a Ga vacancy with added 2 H near the interface of Al2O3 on GaN(0001) (0.8 Å into the GaN from interface 1, the Ga face, (0001), of GaN against Al2O3) was studied in DFT-r2SCAN (remark: one site in one model; the defect moves or rebonds away from this site; includes a wider rearrangement of the stack; not checked against measurements), where its binding energy (positive if bound) relative to 2 separate atoms of interstitial H 5.1 Å into the GaN (Fermi level at the VBM of GaN) equals 2.20 eV.

Within DFT-HSE06, a V_N–2H complex near the Al2SiO5/GaN(0001) interface (1.5 Å into the GaN from interface 1, the Ga face, (0001), of GaN against Al2SiO5) (remark: one site in one model; the defect moves or rebonds away from this site; includes a wider rearrangement of the stack; the passivant doesn't stay bonded at the defect; an unsure charge correction; not checked against measurements) is found to have a binding energy (positive if bound) relative to 2 separate atoms of interstitial H 5.1 Å into the GaN (Fermi level at the VBM of GaN) of 0.59 eV.